DFT results

| Crystal | Space group | Functional | Mean bond length between the V site and its 16 nearest neighbours [Å] |
|---|---|---|---|
| V2Ni7 | C2/m, monoclinic | r2SCAN | 2.721 |